Calculated properties

bare (0001) β-Si$_3$N$_4$, C atom (bonded to H and 2 C; C-C 1.38 to 1.42 Å) of intact adsorbed HfCp(NMe2)3, 0.67 nm⁻² coverage | r2SCAN on r2SCAN+rVV10 geometries (remark: the surface is metastable, as it has a lower form; partly dissociated, with a bond stretched by over 18%; at best metastable, as a reacted form is lower; less sure, as electrons probably drifted into a level that the hole pulls down) | Bader charge of C (with the core hole, counting its charge): -1.21 e | adsorbate's gain of Bader electrons with the core hole (which overstates the charge transfer): 0.29